DFT results

compound & symmetry & functional & effective density of states for holes at T = 300 K [per cm³] & energy separation to the next valence band of the same spin [eV] & energy offset to the valence-band maximum of the other spin channel [eV] \\
\hline
triclinic VO(HPO4)·4H2O & P-1 & r²SCAN+U+rVV10 & 4.4e+20 & 0.00 & 1.70 \\
orthorhombic U2PtS4 & Fdd2 & r2SCAN & 2.1e+20 & 0.01 & 0.56 \\